Simulation summary

SevenNet-l3i5 (machine-learned potential) predicts that Co5 Cu1 Ru1 (P-6m2) has a lowest zone-centre optic mode frequency (negative when imaginary) of 30.10 1/cm.
WC gives O1 Pb3 Sn1 (Pm-3m) a lowest zone-centre optic mode frequency (negative when imaginary) of 34.42 1/cm.
DFT-PBEsol predicts that SiGe7 (P-43m) (-1% biaxial strain in the (110) plane) has a lowest zone-centre optic mode frequency (negative when imaginary) of 67.64 1/cm.
DFT-PBE gives Bi1 Li2 Nb1 O6 (R-3) ((0001) biaxial strain, ε = +0.75%) a lowest zone-centre optic mode frequency (negative when imaginary) of 105.6 1/cm, an orientationally averaged electronic relative permittivity εr,∞ of 7.029 and a polarization-averaged long-wavelength refractive index of 2.651.
PET-OMat-S (machine-learned potential) predicts that HfVO4 (Pmn21) has a lowest zone-centre optic mode frequency (negative when imaginary) of 43.31 1/cm.
PET-OMAD-S (machine-learned potential) predicts that C1 Ge7 (P3m1) has a lowest zone-centre optic mode frequency (negative when imaginary) of 47.31 1/cm.
SevenNet-l3i5 (machine-learned potential) predicts that Al2 Lu1 O6 Sc1 (P3m1) has a lowest zone-centre optic mode frequency (negative when imaginary) of 42.65 1/cm.
PET-MAD-S 1.6+D3(BJ) (machine-learned potential) predicts that HfSSe (C2/m) (at 3 GPa) has a lowest zone-centre optic mode frequency (negative when imaginary) of 57.30 1/cm.
MACE-MPA-0 (machine-learned potential) gives Cr1 Hf1 N4 Zr2 (P4mm) (remark: not the ground state) a lowest zone-centre optic mode frequency (negative when imaginary) of 91.76 1/cm.
PET-MAD-S 1.6+D3(BJ) (machine-learned potential) predicts that ordered Sc0.5Al1.5BN3 (P1) has a lowest zone-centre optic mode frequency (negative when imaginary) of 241.5 1/cm.
PET-MAD-S 1.6 (machine-learned potential) predicts that K2TaNbO6 (P4/mmm) (+0.5% biaxial strain in the (110) plane) has a lowest zone-centre optic mode frequency (negative when imaginary) of -195.0 1/cm.
DFT-PBEsol gives a 2D form of S2 Ta1 (+1.5% in-plane biaxial strain) a lowest zone-centre optic mode frequency (negative when imaginary) of 217.7 1/cm.